DFT results

## cubic Ag2O (Pn-3m), (111) surface, 8.2 Å film
DFT-PBEsol results
avg. NN distance rNN: 2.045 Å
height difference between the highest and lowest nuclei in the film: 6.724 Å
minimum nearest-neighbour distance: 2.017 Å

## CoCu (11-20) surface (P-6m2), 6.1 Å thick
DFT-PBEsol results
avg. NN distance rNN: 2.363 Å
height difference between the highest and lowest nuclei in the film: 4.922 Å
minimum nearest-neighbour distance: 2.287 Å

## CuGaBr4 (P2/m), 2D sheet, 1-layer
PBE+D3(BJ) results
avg. NN distance rNN: 2.564 Å
vertical distance between the top and bottom atoms: 3.043 Å
cell length a: 3.758 Å
lattice parameter b: 6.493 Å

## Al2NP (11-20) surface (P3m1), 3.4 Å thick
DFT (LDA) results
avg. NN distance rNN: 1.900 Å
height difference between the highest and lowest nuclei in the film: 2.758 Å
minimum nearest-neighbour distance: 1.771 Å

## V4GaS8 (0 0 1) surface (F-43m), 9.6 Å thick
DFT-PBEsol results
avg. NN distance rNN: 2.262 Å
height difference between the highest and lowest nuclei in the film: 7.474 Å
minimum nearest-neighbour distance: 2.195 Å

## hexagonal InGaO3 (10-10) surface, 5.8 Å thick
DFT-PBEsol results
avg. NN distance rNN: 1.957 Å
height difference between the highest and lowest nuclei in the film: 4.772 Å
minimum nearest-neighbour distance: 1.820 Å

## GeTiO4 (1 0 0) surface (Cmmm), 9.6 Å thick
DFT-PBEsol results
avg. NN distance rNN: 1.859 Å
height difference between the highest and lowest nuclei in the film: 8.796 Å
minimum nearest-neighbour distance: 1.810 Å

## elemental ruthenium, (0001) thin film, thickness of about 9 Å, with substitution of the outermost Ru by Fe
DFT-PBE results
avg. NN distance rNN: 2.576 Å
vertical distance between the top and bottom atoms: 6.192 Å
nearest-neighbour separation between a substitutional atom and the host film: 2.576 Å